CS2 in Cmce, No. 64 (at 2 GPa) was studied in LDA, where its me* equals 0.46 m0.